First-principles data

| compound | space group | system | theory | remark | result |
|---|---|---|---|---|---|
| Hf3TiC4 | Cmce | - | PET-OMat-S (machine-learned potential) | - | enthalpy of formation -0.43 eV per atom |
| K2WO3S | P-1 | Sb substituting for S, 1 in 4 | HISS | - | computed maximum gap around the Fermi energy 1.636 eV; computed occupied-unoccupied gap 1.579 eV; net spin magnetic moment per cell 1 Bohr magnetons; maximum atom-resolved spin moment 0.364 Bohr magnetons |
| spinel Rb2HgC4N4 | - | P_C defect, site fraction 1/16 | HSE | - | computed maximum gap around the Fermi energy 3.075 eV; computed occupied-unoccupied gap 1.862 eV; net spin magnetic moment per cell 1 Bohr magnetons; maximum atom-resolved spin moment 0.300 Bohr magnetons |
| CdSn3Se4 | P4/mmm | (1 1 0) surface plane, 8.8 Å slab | r²SCAN | - | E_vac − E_CBM 3.99 eV |
| Mg14ZrAl | Amm2 | - | SOGGA | - | electronic density of states near the Fermi level (within about 0.4 eV) 0.473 states/eV per atom |
| TaAu4 | I4/mmm | - | GGA-PBEsol | without LO-TO splitting | highest optical phonon frequency at Γ 171 cm^-1 |
| CrNi4 | I4/m | - | v2-sregTM | - | electronic density of states near the Fermi level (within about 0.2 eV) 1.251 states/eV per atom |
| YNi2CuGa4 | R-3m | (10-10) surface plane, 4.7 Å slab | SevenNet-l3i5 (machine-learned potential) | doubtful: the cells may differ in a second way, such as a distortion that only some of them made, so their differences needn't come from the stated change | surface energy 0.96 J/m^2 |
| VNbO4 | C2/m | - | HISS | - | computed electronic band gap 3.91 eV |
| TlCl2Br | Cm | 2D form, 2L | vdW-DF-cx | doubtful | VBM depth below vacuum 7.12 eV |
| LaIrPdGa2 | P4/nmm | (1 0 0) surface plane, 6.4 Å slab | HSE | - | electron work function 3.82 eV |
| CaGa2Sn | P4/mmm | - | PET-MAD-S 1.6 (machine-learned potential) | - | average volume per atom 22.2 Å3/atom |
| CsKPb2Br6 | Amm2 | - | r²SCAN | - | S-wave velocity of the polycrystalline material 1.255 km/s; Debye temperature (elastic) 125.7 K |
| HgZn4S3Se2 | Imm2 | (100) surface, 7.9 Å film | MS0 | - | VBM depth below vacuum 5.84 eV |
| Co3Ni3Cu4 | P3m1 | Ir_Co defect (next to 9 Co and 3 Cu), 16.7% Ir substitution | r²SCAN | doubtful | spin polarization near E_F -52.08 % |
| Sr3Al2Sn2 | Immm | (1 0 0) surface plane, 4.5 Å slab | HSE | - | computed electronic band gap 0.00 eV |